First-principles data

Calculations on TaWC2 [No. 123] ((100) biaxial strain, ε = +1.2%) with r2SCAN meta-GGA (remark: doubtful) yield an energy difference ΔE with respect to the unstrained lattice of 6.118 meV atom⁻¹. Calculations on PtSn [No. 221] (cell parameters taken from CoSn) with r2SCAN meta-GGA yield a B0 of 352 GPa.